DFT results

| compound | functional | remark | result |
|---|---|---|---|
| O-transfer step from adsorbed PFO to the Rh(111) surface, PFO* → PF* + O* | harmonic transition-state theory on r2SCAN+rVV10//rev-vdW-DF2 | the same calculation in rev-vdW-DF2 missed its lab check on barriers; the slab's lower magnetic state isn't used | log10 of the forward rate constant in s⁻¹ (200 °C) -1.8; log10 of the forward rate constant in s⁻¹ (300 °C) 0.7; log10 of the forward rate constant in s⁻¹ (400 °C) 2.6; log10 of the backward rate constant in s⁻¹ (300 °C, per site at unit coverages) 1.1 |
| reaction Mo(N(CH3)2)4* + H* → Mo(N(CH3)2)3* + HN(CH3)2* on Mo(321) | harmonic transition-state theory on r2SCAN+rVV10//rev-vdW-DF2 | the same calculation in rev-vdW-DF2 missed its lab check on barriers; the barrier may be far too high, as the path may not begin at the reactant's lowest pose; only an estimate, as no saddle converged; further bonds break past the saddle | log10 of the forward rate constant in s⁻¹ (200 °C, per site at unit coverages) 3.1; log10 of the forward rate constant in s⁻¹ (300 °C, per site at unit coverages) 4.7; log10 of the forward rate constant in s⁻¹ (400 °C, per site at unit coverages) 5.9; log10 of the backward rate constant in s⁻¹ (300 °C, per site at unit coverages) -4.2 |
| H-transfer step from adsorbed C₂H₄ to the Ru(0001) surface, C₂H₄* → CH₂CH* + H* | harmonic transition-state theory on optB88-vdW//rev-vdW-DF2 | the same calculation in rev-vdW-DF2 missed its lab check on barriers | log10 of the forward rate constant in s⁻¹ (200 °C) 10.9; log10 of the forward rate constant in s⁻¹ (300 °C) 11.3; log10 of the forward rate constant in s⁻¹ (400 °C) 11.6; log10 of the backward rate constant in s⁻¹ (300 °C, per site at unit coverages) 7.9; log10 of the reaction probability per collision from the gas (300 °C) 0.0 |